First-principles data

crystal	method	remark	d(ad–Pt), shortest, most stable site [Å]	adsorption height at the most stable site, measured from the clean surface's topmost atom [Å]	q_Bader at the most stable adsorption site [e]	adatom local spin magnetic moment, magnitude, by Hirshfeld analysis at the energetically most favourable site [Bohr magnetons]	ΔE(hcp − fcc) [eV]
isolated Ir_ad on Pt(111) (biaxial tension, ε = 3%)	DFT-PBEsol	functionals disagree on its spin	2.39	1.43	0.10	0.00	0.261